According to DFT (LDA), N<sub>S</sub> in Zr<sub>2</sub>PS<sub>2</sub> in R-3m, no. 166 (1/14 substitution) has a DOS near E<sub>F</sub> (about ±0.4 eV) of 0.266 states/eV per atom.